Simulation summary

- Ti2TaGe2 (P4/mbm), (100) surface, 10.2 Å film: HSE03+SOC E$_{vac}$ − E$_F$ 4.2 eV
- NbTi2Te6 (C2/m), sheet, 2 layers: r2SCAN+D3(BJ) E$_{vac}$ − E$_F$ 4.8 eV
- (10$\bar{1}$0) HfIrIn surface (P$\bar{6}$2m), film thickness 22.1 Å: HSEsol E$_{vac}$ − E$_F$ 4.3 eV
- CoNi3 (Imm2), (100) surface, 6.1 Å film: HSE06 hybrid DFT (remark: doubtful: the run may have ended in a false, metastable or unconverged electronic or spin state) E$_{vac}$ − E$_F$ 4.3 eV
- (10$\bar{1}$0) Nb$_4$W$_3$Mo$_2$ surface (P$\bar{3}$m1), film thickness 15.6 Å: DFT (PBEsol) E$_{vac}$ − E$_F$ 4.0 eV
- Hf$_3$Se$_2$, free-standing 2D crystal: N12 E$_{vac}$ − E$_F$ 3.5 eV
- (100) TiPd$_7$ surface (I4/mmm), film thickness 3.9 Å: HSE06 hybrid DFT E$_{vac}$ − E$_F$ 4.6 eV
- (100) NiCu$_2$Al surface (I$\bar{4}$m2), film thickness 3.6 Å: HSE06 hybrid DFT E$_{vac}$ − E$_F$ 4.4 eV
- (110) IrRhCoAl$_3$ surface (P4mm), film thickness 8.3 Å: r2SCAN meta-GGA E$_{vac}$ − E$_F$ 4.9 eV
- Ta$_2$WCu, (110)-oriented film, thickness ≈ 9 Å, Pt substituted for the outermost Cu: DFT (PBEsol) E$_{vac}$ − E$_F$ 4.9 eV
- Ba2YS3, (010) film, about 13 Å thick (on the ordered crystal's own axes): DFT (PBEsol) E$_{vac}$ − E$_F$ 2.6 eV
- Ta5Ni8 (R-3m), (10-11) surface, 8.1 Å film: r2SCAN+rVV10 E$_{vac}$ − E$_F$ 4.7 eV
- Ti2Ru3Ni2Al3 (P4mm), (110) surface, 8.5 Å film: DFT (PBEsol) E$_{vac}$ − E$_F$ 4.7 eV
- TiRh, (001) film, about 8 Å thick, with Au for the outermost Rh: DFT (PBEsol) E$_{vac}$ − E$_F$ 4.5 eV
- Nb8Pt (I4/mmm), (110) surface, 13.7 Å film: HSEsol E$_{vac}$ − E$_F$ 4.6 eV
- (101) Sc$_5$Ru$_4$In surface (P4/mmm), film thickness 9.4 Å: vdW-DF2 E$_{vac}$ − E$_F$ 3.3 eV